* Al6Ge5 in R-3c: r2SCAN meta-GGA mean linear thermal expansion at 300 K 8.6 ppm/K, mean linear thermal expansion from 300 to 1000 K 9.4 ppm/K, fully quasi harmonic thermal expansion at 300 K 8.9 ppm/K, mean Gruneisen parameter at 300 K 1.00, thermal pressure at 300 K 1.9 MPa/K, zero point swelling 0.53 % of volume
* NiAl3 in Pnma: r2SCAN meta-GGA mean linear thermal expansion at 300 K 11.3 ppm/K, mean linear thermal expansion from 300 to 1000 K 12.5 ppm/K, fully quasi harmonic thermal expansion at 300 K 11.9 ppm/K, electrons part of thermal expansion 0.1 ppm/K, mean Gruneisen parameter at 300 K 1.62, thermal pressure at 300 K 4.1 MPa/K
* gamma-Ni: r2SCAN meta-GGA mean linear thermal expansion at 300 K 10.9 ppm/K, mean linear thermal expansion from 300 to 1000 K 11.7 ppm/K, fully quasi harmonic thermal expansion at 300 K 11.5 ppm/K, electrons part of thermal expansion 0.1 ppm/K, mean Gruneisen parameter at 300 K 1.87, thermal pressure at 300 K 7.0 MPa/K [experimental value: linear thermal expansion coefficient = 13.4 10⁻⁶/K (293 K), Grüneisen parameter = 1.88 (fcc, 298 K, from expansion, compressibility and heat capacity)]
* Ag2HgGeS4 in I-42m: r2SCAN meta-GGA mean linear thermal expansion at 300 K 4.9 ppm/K, mean linear thermal expansion from 300 to 1000 K 5.6 ppm/K, fully quasi harmonic thermal expansion at 300 K 5.1 ppm/K, mean Gruneisen parameter at 300 K 0.53, thermal pressure at 300 K 0.87 MPa/K, zero point swelling 0.48 % of volume